First-principles data

vdW-DF-C09 run on rhombohedral SnBiSbTe4 (space group R3m, #160), neutral vacant antimony site, 28-atom simulation cell finished: calculated widest DOS gap near the Fermi level E_F = 0.478 eV, calculated electronic gap between occupied and empty levels = 0.000 eV
DFT (PBE) run on rhombohedral ordered Ge0.25Si0.75 (space group R3m, #160), neutral germanium self-interstitial, +1% biaxial strain in the (0001) plane (cubic {111}), 52-atom supercell finished: calculated widest DOS gap near the Fermi level E_F = 0.534 eV, calculated electronic gap between occupied and empty levels = 0.000 eV
hybrid DFT (HSE06) run on trigonal Ge5Si7 (space group P3m1, #156), neutral germanium on the silicon site (site 2 of 7), 36-atom simulation cell finished: calculated widest DOS gap near the Fermi level E_F = 0.948 eV, calculated electronic gap between occupied and empty levels = 0.948 eV
HSE06@PBE run on trigonal ordered Ga0.75Al0.25P (space group P3m1, #156), neutral aluminum on the gallium site (site 3 of 3), 32-atom simulation cell finished: calculated widest DOS gap near the Fermi level E_F = 2.220 eV, calculated electronic gap between occupied and empty levels = 2.220 eV
AM05 run on theta-Al2O3 (space group C2/m), neutral H interstitial, 60-atom cell (remark: doubtful) finished: calculated widest DOS gap near the Fermi level E_F = 2.313 eV [expt.: undoped Al2O3 (θ, C2/m): band gap = 7.4 eV]
DFT (PBEsol) run on trigonal Cd2ZnS2Se (space group P3m1, #156), neutral vacant selenium site (site 2 of 2), 36-atom simulation cell (remark: doubtful) finished: calculated widest DOS gap near the Fermi level E_F = 0.994 eV
DFT (PBE) run on orthorhombic KSrVO4 (space group Pnma, #62), lead on the strontium site, 1 in every 4 substituted finished: calculated widest DOS gap near the Fermi level E_F = 3.600 eV, calculated electronic gap between occupied and empty levels = 3.600 eV
r2SCAN0 run on monoclinic BiSb3SeTe5 (space group Cm, #8), neutral vacant tellurium site (site 4 of 5), 30-atom simulation cell finished: calculated widest DOS gap near the Fermi level E_F = 0.946 eV, calculated electronic gap between occupied and empty levels = 0.946 eV
DFT (PBE) run on SnS2 (space group Fd-3m) finished: calculated widest DOS gap near the Fermi level E_F = 1.198 eV, calculated electronic gap between occupied and empty levels = 1.198 eV [expt.: SnS2 (P-3m1): band gap = 2.1 eV (n-type)]
DFT (PBE) run on K2PtF6 (space group P-3m1), Rb substituting for K, 1 in 12 finished: calculated widest DOS gap near the Fermi level E_F = 2.508 eV, calculated electronic gap between occupied and empty levels = 2.508 eV
DFT (PBEsol) run on InGa2AlO6 (space group R3) finished: calculated widest DOS gap near the Fermi level E_F = 2.621 eV, calculated electronic gap between occupied and empty levels = 2.621 eV
DFT (r2SCAN) run on SnSi7C8 (space group Pm), neutral Si interstitial, 32-atom cell finished: calculated widest DOS gap near the Fermi level E_F = 0.659 eV, calculated electronic gap between occupied and empty levels = 0.000 eV